Al8Ni2PtIrRu4 (No. 42) by r2SCAN meta-GGA => average distance between Ir and its 14 nearest neighbours 2.743 Å